Computed values

Compound, Symmetry, Case, Theory, Remark, Work function [eV]
tetragonal Ir4Zn5(110) surface, I4/mmm, film 22.5 angstroms in thickness, HSEsol, -, 5.18
tetragonal Ag5Se4(001) surface, I4/m, film 8.6 angstroms in thickness, HSE06, -, 5.62
cubic TiVCrMn(110) surface, F-43m, film 6.2 angstroms in thickness, PBEsol, doubtful, 4.74
trigonal Ti2CoNi2Si4(11-20) surface, P3m1, film 5.8 angstroms in thickness, PBEsol, -, 4.42
monoclinic Pt4AuSn(001) surface, P21/m, film 20.8 angstroms in thickness, HSE06, -, 5.12
hexagonal LaInAl(11-20) surface, P-6m2, film 4.8 angstroms in thickness, AM05, -, 3.42
orthorhombic CaNiGa2(110) surface, Cmcm, film 7.4 angstroms in thickness, PBEsol, -, 3.98
AuBi2Sb, R-3m, "(10-10) surface, 7.4 Å film", r2SCAN, -, 4.24
orthorhombic Ag3SF2(010) surface, Immm, film 4.9 angstroms in thickness, PBEsol, doubtful, 5.22
ZrSnS2Se2, -, "sheet, under -0.5% of biaxial strain in its plane", r2SCAN, doubtful, 6.23
YZrZn2, Fm-3m, "(110) surface, 9.6 Å film", r2SCAN, -, 3.70
trigonal TiVN(11-20) surface, P3m1, film 5.8 angstroms in thickness, r2SCAN, doubtful, 3.19